Simulation summary

Task: estimate the HSE result for AcMgH5 (Cmcm, #63).
Answer: theoretical band gap 2.71 eV

Task: estimate the r2SCAN+U+rVV10 result for Rb2CrCl4F2 (Fmmm, #69).
Answer: theoretical band gap 0.62 eV

Task: estimate the r2SCAN+rVV10 result for C26H24CoN2O12 (P-1).
Answer: theoretical band gap 1.56 eV

Q: What does HSE give for SrMoON2 (P21/c)?
A: The theoretical band gap is 1.49 eV.

Task: estimate the HSE result for PbMgCo2F8 (P2/m).
Answer: theoretical band gap 4.93 eV

Q: What does HSE give for MgHfAs2 (R-3m, #166)?
A: The theoretical band gap is 0.00 eV.

Q: What does HSE give for KRuP (P4/nmm, #129)?
A: The theoretical band gap is 0.00 eV.

Task: estimate the HSE result for YTeSe (Immm).
Answer: theoretical band gap 0.00 eV

Q: What does HSE give for Ag2CoAlF7 (P-1, #2)?
A: The theoretical band gap is 3.26 eV.

Task: estimate the r²SCAN result for CaMgZn (P-62m, #189).
Answer: theoretical band gap 0.00 eV

Task: estimate the HSE result for BaScTe3 (C2/m).
Answer: theoretical band gap 1.45 eV

Task: estimate the HSE result for Li4PdP2S8 (P-1, #2).
Answer: theoretical band gap 2.73 eV